r2SCAN+DMFT at 600 K predicts that CrF3 (R-3c) has a mean lasting moment of the Cr atoms by DMFT of 2.94 μB.